Computed values

Formula, Case, Theory, Nearest surface Ru distance from adsorbate H [Å], Nearest surface Ru distance from adsorbate C [Å], Maximum C–C bond distance in the adsorbate [Å]
EtCpH adsorbed on the Ru(101̄5) surface, EtCpH: 1-ethylcyclopentadiene, rev-vdW-DF2, 1.99, 2.15, 1.53